Computed values

titanium impurity at the Σ5 (210)[001] symmetric tilt boundary in fcc iridium, sitting substitutionally on Ir positions, solute excess counted as 3.03 solute atoms per nm² by r2SCAN meta-GGA -> shortest Ti–Ir interatomic distance 2.57 Å, Bader charge of the Ti solute 1.61 e, increase in normal expansion over the pure, solute-free grain boundary -0.01 Å